Computed values

formula  symmetry  method  result  measured
Rb2K7Cl9  Amm2, #38  r²SCAN+rVV10  density 2.03 g/cm³; formation energy with respect to competing phases 66 meV atom⁻¹; cohesive energy per atom 3.33 eV atom⁻¹  -
CdGa2GeAs4  I-42m, #121  r²SCAN+rVV10  density 5.47 g/cm³; formation energy with respect to competing phases 12 meV atom⁻¹; cohesive energy per atom 3.24 eV atom⁻¹  -
K3As11  R3, #146  r²SCAN+rVV10  density 3.56 g/cm³; formation energy with respect to competing phases 81 meV atom⁻¹; cohesive energy per atom 2.85 eV atom⁻¹  -
CsFeCl4  P21/c, #14  r²SCAN+U+rVV10  density 3.30 g/cm³  CsFeCl4 (BaSO4 type, Pnma): density 2.74 g/cm³ (single crystal)